First-principles data

r2SCAN+rVV10 predicts that HF-covered fluorinated anatase TiO2(001) (4.7 terminal F and 1.6 adsorbed HF per nm²) (1.28 nm² supercell) (remark: a rebuilt layer, which a real surface needn't reach) has a ⟨q_Bader⟩, added H, CN_O = 1 of 0.65 e and a mean H-O bond length for added H bonded to 1 O of 0.971 Å.
r2SCAN+rVV10 predicts that bare GaN(10-10) following hydrogen adsorption, 6.1 × 10¹⁴ cm⁻² H added (0.99 nm² supercell) has a ⟨q_Bader⟩, added H, CN_N = 1 of 0.37 e and a mean H-N bond length for added H bonded to 1 N of 1.020 Å.
r2SCAN+rVV10 predicts that initially bare 4H-SiC(11-20), after adsorbing 3.7 Br per nm² (1.07 nm² cell) has a ⟨q_Bader⟩, added Br, CN_Si = 1 of -0.71 e and a mean Br-Si bond length for added Br bonded to 1 Si of 2.233 Å.
r2SCAN+rVV10 gives H-covered Nb(110) at a coverage of 4.3 H atoms/nm², starting from the clean surface (0.92 nm² supercell) a ⟨q_Bader⟩, added H, CN_Nb = 3 of -0.61 e and a mean H-Nb bond length for added H bonded to 3 Nb of 2.035 Å.
r2SCAN+rVV10 predicts that hydroxylated monoclinic ZrO2(001) with 7.5 μ-OH per nm², after adsorbing 1.9 HF/nm² (1.07 nm² supercell) has a ⟨q_Bader⟩, added F, CN_Zr = 1 of -0.76 e and a mean F-Zr bond length for added F bonded to 1 Zr of 2.001 Å.